compound & space group & case & functional & remark & result \\
\hline
lone Ru adatom at a step of W(110) whose edge runs along a close-packed row & - & - & transition-state theory on r2SCAN+rVV10 & this method missed its lab check on barriers; the slab's magnetism may be an artefact; the prefactor is assumed, and may be tenfold off & rate per path of descending the step by exchange (25 °C) 8.7e-16 s⁻¹; rate per path of descending the step by exchange (100 °C) 2.7e-10 s⁻¹; rate per path of descending the step by exchange (250 °C) 0.00050 s⁻¹; rate per path of descending the step by exchange (400 °C) 1.5 s⁻¹ \\
polar orthorhombic (Pca21) ZrO2 with Ti on 12.5% of the cation sites & - & (111) film at 0% biaxial strain, one quasi-random Zr28Ti4O64 cell, single domain, axis 1 the long one and 3 along the polarization as counted from fluorite & DFT-PBEsol & not checked against measurements & elastic constant C11 261 GPa; elastic constant C22 345 GPa; elastic constant C33 337 GPa; elastic constant C23 100 GPa; elastic constant C13 56 GPa; elastic constant C12 90 GPa \\
a-InGaZnO (In:Ga:Zn = 5:1:6) & - & O atom (of a hydroxyl; neighbours Zn at 2.05 Å (which has 4 O), In at 2.15 Å (4 O), Zn at 2.24 Å (5 O); H at 0.974 Å; 0.97 Å from the defect) at interstitial H (charge -1; as a hydroxyl; nearest metals Zn at 2.4 Å, Zn at 2.5 Å, In at 2.5 Å, Zn at 2.5 Å and In at 2.9 Å) & LAK ΔSCF on r2SCAN geometries & a learned potential made the glass; metals trap two of the electrons, and in HSE06 such forms are almost never as stable as charge +1; includes a lasting rearrangement of the glass; without the cell's charged background, about 0.2 eV higher per unit of positive charge & core-level O 1s binding-energy shift (relative to its element's mean in the defect-free film) 2.12 eV \\
isolated neutral Xe–W diatomic system & - & lowest-energy electronic solution found, head-on encounter, energy as ECM & scalar-relativistic PBE0 & not checked against measurements & distance of closest approach (at 300 eV) 1.016 Å; distance of closest approach (at 1000 eV) 0.756 Å; distance of closest approach (at 3000 eV) 0.556 Å \\
In-Ga-O in the amorphous phase (In:Ga at. ratio 3:1) & - & O atom (of a hydroxyl; neighbours In at 2.08 Å (which has 5 O), In at 2.19 Å (6 O); H at 0.970 Å; 0.97 Å from the defect) at interstitial H (charge +1; as a hydroxyl; nearest metals In at 2.6 Å, In at 2.6 Å, Ga at 2.8 Å, In at 2.8 Å and In at 3.2 Å) & LAK with a full core hole on r2SCAN geometries & such values missed their lab check; a learned potential made the glass; includes a lasting rearrangement of the glass & shift of the onset of the O K-edge absorption (relative to the same atom without the defect) 1.83 eV; shift of the centroid of the O K-edge absorption (relative to the same atom without the defect) 0.80 eV \\
gaseous Pd(C5Me5)2 & - & - & ωB97M-V//PBE0-D3(BJ) & a ground state's spin is unsure & ground-state spin multiplicity 1 \\
bulk solid phase of ZrF₄ & C2/c & etch reaction ZrF4(s) + 2 HI(g) → ZrF2I2(g) + 2 HF(g) & ωB97M-V//r2SCAN+rVV10 & only r2SCAN+rVV10 has a lab check's verdict & overall reaction energy per atom removed 3.33 eV \\
gas-phase reaction Zr(NMe2)3(hmds) → Zr(NMe2)3 + hmds & - & hmds: bis(trimethylsilyl)amido & a collision-limit estimate on PBE0-D3(BJ) & not checked against measurements & log10 of an upper bound on the high-pressure rate constant in s⁻¹ (200 °C) -28.0; log10 of an upper bound on the high-pressure rate constant in s⁻¹ (300 °C) -19.4; log10 of an upper bound on the high-pressure rate constant in s⁻¹ (400 °C) -13.4 \\
a-InGaZnO (In:Ga:Zn = 1:4:1) & - & O atom (bonded to 1 In and 2 Ga; 3.65 Å from the defect) at interstitial H (charge +1; as a hydroxyl; nearest metals Ga at 2.5 Å, In at 2.7 Å, Ga at 2.8 Å, In at 3.1 Å and Ga at 3.2 Å) & DFT-r2SCAN & such values missed their lab check; a learned potential made the glass & quadrupole coupling C_Q of ¹⁷O 2.51 MHz; field-gradient asymmetry η 0.86 \\
gas-phase reaction PH2(NH2) → PH + NH3 & - & - & ωB97M-V//PBE0-D3(BJ) & not checked against measurements & reaction enthalpy at 298 K 202.8 kJ/mol; Gibbs energy of reaction at 298 K and 1 bar 164 kJ/mol; Gibbs energy of reaction at 500 K and 1 bar 138 kJ/mol; Gibbs energy of reaction at 700 K and 1 bar 112 kJ/mol \\
(2̄11) twin boundary in m-ZrO₂ & - & - & DFT-r2SCAN & not checked against measurements; a lower structure may exist & work of separation 1.50 J/m² \\
the fcc Cu(111) / one sheet of graphene / hcp Ru(0001) junction & - & listed from the bottom up, matched at 16:16:13 surface cells, strained by up to 1.8%, each crystal's close-packed rows turned from the last one's by 0° then 14°, taking the sheet's zigzag rows & PBEsol + Landauer transport & the same calculation in r2SCAN missed its lab check on sharp joins of pure metals; an idealized interface & specific resistance 3.36 fΩ m²; mean electron reflection probability (incident from the lower Cu) 78.4 %; mean electron reflection probability (incident from the upper Ru) 85.4 %; Landauer conductance per area 0.2437 ×10¹⁵ S/m² \\
Al at the Σ13 (431)[-111] symmetric tilt grain boundary in bcc Mo & - & substituting for Mo, 0.99 solute atoms per nm² & PBEsol + Landauer transport & the same calculation in r2SCAN missed its lab check on pure metals' clean boundaries; may not be converged & specific resistance added to the clean boundary's 0.077 fΩ m²; specific resistance 0.847 fΩ m²; mean electron reflection probability 51.0 %; Landauer conductance per area 0.6021 ×10¹⁵ S/m² \\
otherwise H-saturated 4H-SiC(112̄0) surface & - & band of the bend of SiH bonded to three C (6 modes per cell) at the reacting site before the step SiH4(g) → SiH3* + H* (at two bonded surface atoms (bare Si and bare C)), simulation cell of 1.1 nm² & r2SCAN+rVV10 & not checked against measurements; less sure, as it couples to atoms that were held & infrared intensity (per cell, field normal to the surface) 18 km/mol \\
amorphous SiO2 with 4.1 OH per nm² & - & full inhibitor layer of HCOOH (bound by HCOOH + OH* → CHO2* + H2O), 1.45 nm² cell, 4.1 molecules per nm² & r2SCAN+rVV10 & this method missed its lab check on layers' densities and losses; one patch of a glass that a learned potential made; the full layer is unfavourable at 200 °C and 100 Pa; the slab has a lower form & mean reaction energy per molecule 0.26 eV; reaction energy of putting back the most weakly held molecule 0.37 eV \\
gaseous MgCl(OtBu) & - & name: (tert-butoxo)chloromagnesium & B2GP-PLYP-D3(BJ)//ωB97X-D3(BJ) & not checked against measurements & vertical ionization energy 9.66 eV; adiabatic ionization energy 9.05 eV; vertical electron affinity 0.20 eV; adiabatic electron affinity 0.74 eV; anion vertical detachment energy 1.63 eV \\
a-InGaZnO₄ (cooling rate 270 K/ps) & - & O atom (bonded to 1 In, 1 Ga and 1 Zn; 2.28 Å from the defect) at an O vacancy holding two H (charge +2; as one H on metal and a hydroxyl; the missing O was bonded to 2 Ga and 1 Zn; nearest metals Ga at 1.8 Å, Zn at 1.9 Å, Ga at 2.4 Å, In at 2.8 Å and Zn at 3.6 Å) & DFT-r2SCAN & not checked against measurements; a learned potential made the glass; includes a lasting rearrangement of the glass; without the cell's charged background, about 0.2 eV higher per unit of positive charge; with the core hole its sign may differ & initial-state O 1s binding-energy shift (relative to its element's mean in the defect-free film) 0.28 eV; initial-state O 1s binding-energy shift (relative to the same atom without the defect) 0.44 eV \\
CoSi2 & Fm-3m & free-standing 0.87 nm diameter [110] nanowire, 18 atoms per repeat, as Co6Si12 & DFT-r2SCAN & - & density of states at the Fermi level 0.357 states/(eV atom) \\
α-AlF3(01-12) with one added AlF3 unit & - & reaction Al* + 3 F* + 2 HCOOH(g) → AlF(HCOO)2(g) + 2 HF(g) at the added Al atom (originally bonded to 5 F), 1.92 nm² cell & RPBE//r2SCAN+rVV10 & r2SCAN+rVV10 missed its lab check on which materials etch & overall reaction energy per atom removed 1.92 eV \\
c-In₂O₃ & - & - & r2SCAN + Boltzmann transport (3- and 4-phonon scattering) & not checked against measurements & lattice thermal conductivity at 300 K (isotopically pure) 13.4 W/(m K) \\
the gas-phase reaction SiH(NMe2)3 + H2O → SiH(NMe2)2(OH) + HNMe2 & - & - & transition-state theory on ωB97M-V//PBE0-D3(BJ) & not checked against measurements; the barrier from the reactants' complex may be much higher & log10 of the rate per molecule in s⁻¹ under 100 Pa of the co-reactant (200 °C) -5.8; log10 of the rate per molecule in s⁻¹ under 100 Pa of the co-reactant (300 °C) -4.5; log10 of the rate per molecule in s⁻¹ under 100 Pa of the co-reactant (400 °C) -3.5 \\
breakup of surface-bound CH₃CH₂CH₂ into surface-bound CH₃CHCH₂ and H fragments on (021)-oriented, Si-terminated C49 TiSi₂ (crystal axes chosen so that a < c < b) & - & - & rev-vdW-DF2 & not checked against measurements & reaction energy (each species adsorbed separately) 0.35 eV \\
Si & - & (Feᵢ–Zn_Si) defect complex, overall spin moment 4 μB when the defect charge is 0, 3 μB when it is -1 & DFT-HSE06 & the carrier changes its orbital on the way; from an extrapolated curve; such barriers missed their lab check, and real ones can be far lower & classical capture barrier from the configuration-coordinate curves (electron capture at charge 0) 0.20 eV; classical capture barrier from the configuration-coordinate curves (hole capture at charge -1) 2.22 eV \\
Ga1 N1 & - & Cd_Ga, [defect] = 1×10²⁰ cm⁻³, q = -1, ignoring scattering from mobile carriers & PBEsol (partly with r2SCAN force constants) + T-matrix and Boltzmann transport & the same calculation in r2SCAN missed its lab check on dopants that give free carriers; the defect's scattering is probably a little low & mean phonon-defect scattering rate (1 THz) 0.074 ns⁻¹; mean phonon-defect scattering rate (1.5 THz) 0.50 ns⁻¹; mean phonon-defect scattering rate (2 THz) 2.8 ns⁻¹; mean phonon-defect scattering rate (3 THz) 140 ns⁻¹; mean phonon-defect scattering rate (4 THz) 51 ns⁻¹; mean phonon-defect scattering rate (6 THz) 43 ns⁻¹ \\
gas-phase dissociation BBr3(OMe2) → BBr2(OMe2) + Br & - & - & PBE0-D3(BJ)//ωB97X-D3(BJ) & not checked against measurements & bond dissociation energy at 0 K 3.99 eV \\
reaction PH* → H* + P* on Mo/N-terminated β-Mo2N(001) & - & - & harmonic transition-state theory on optB88-vdW//rev-vdW-DF2 & the same calculation in rev-vdW-DF2 missed its lab check on barriers; the saddle is mainly another motion than the bond's breaking & log10 of the backward rate constant in s⁻¹ (300 °C, per site at unit coverages) 5.7 \\
decomposition of *Al(CH₃)₃ to *Al(CH₃)₂ and *CH₃ over Al-terminated θ-CuAl₂(001) already covered by 21.9 Cu adatoms per nm² & - & A = 1.46 nm² & harmonic transition-state theory on optB88-vdW//rev-vdW-DF2 & the same calculation in rev-vdW-DF2 missed its lab check on clean surfaces' barriers; the surface itself rearranges; the layer rearranges into a lower form than its reference; an adsorbed state may be short-lived; the layer has a lower arrangement that the search missed; the barrier may be too high, as the path starts above the reactants' lowest state; counts from the reactant's rearranged layer; the top may be too high, as its layer is in a higher form than the reactant's; the layer is metastable & log10 of the forward rate constant in s⁻¹ (200 °C) 5.2; log10 of the forward rate constant in s⁻¹ (300 °C) 6.7; log10 of the forward rate constant in s⁻¹ (400 °C) 7.8 \\
beta-Si₃N₄ & #176 & (O_N–O_N) defect complex, net charge 0, at the N lattice position having 3 Si atoms 1.73 to 1.74 Å away & DFT-r2SCAN & such values missed their lab check & initial-state N 1s binding-energy shift from the perfect crystal (one atom 2.4 Å from the defect's centre) -0.17 eV; initial-state N 1s binding-energy shift from the perfect crystal (one atom 2.6 Å from the defect's centre) 0.08 eV; initial-state N 1s binding-energy shift from the perfect crystal (one atom 2.7 Å from the defect's centre) 0.18 eV; initial-state N 1s binding-energy shift from the perfect crystal (one atom 2.8 Å from the defect's centre, the lower in value of 2 sorts there) -0.13 eV; initial-state N 1s binding-energy shift from the perfect crystal (one atom 2.8 Å from the defect's centre, the higher in value of 2 sorts there) 0.24 eV; initial-state N 1s binding-energy shift from the perfect crystal (one atom 3.2 Å from the defect's centre) -0.13 eV \\
zircon-type HfSiO₄ & - & Clᵢ & DD-RSH-CAM & this charge state isn't settled & distance from the Cl atom to its nearest neighbour, O (charge +5) 1.43 Å; distance from the Cl atom to its nearest neighbour, O (charge +4) 1.47 Å; distance from the Cl atom to its nearest neighbour, O (charge +1) 1.78 Å; distance from the Cl atom to its nearest neighbour, O (charge 0) 2.10 Å; distance from the Cl atom to its nearest neighbour, Si (charge -1) 2.24 Å \\
the gas-phase reaction HfI(NMe2)3 → Hf(NMe2)3 + I & - & - & PBE0-D3(BJ) & - & Hf-I distance to the leaving ligand in the reactant 2.771 Å; total Wiberg-Mayer bond order to the leaving ligand 0.85; relaxed force constant of the bond that breaks 132 N/m; Bader charge on the leaving ligand in the reactant -0.67 e; electronic dissociation energy to unrelaxed fragments 444 kJ/mol \\
gas-phase ion-pair production with cation rearrangement (e⁻ + SiF₃(OCH₂CF₃) → SiF₃⁻ + OCH₂CF₃⁺ + e⁻) & - & - & B2GP-PLYP-D3(BJ)//ωB97X-D3(BJ) & not checked against measurements & thermochemical threshold energy at 0 K 10.86 eV \\
B-doped wurtzite Ga₀.₇₅Sc₀.₂₅N with B on 16.7% of cation sites & - & unstressed, one Ga₂₈Sc₁₂B₈N₄₈ SQS, uniform polarity inversion across the flat-layer hexagonal state & DFT (LDA) & not checked against measurements & switching barrier 249.3 meV per formula unit; energy of the reversed state relative to the start, with the dopants left in place -13.3 meV per formula unit \\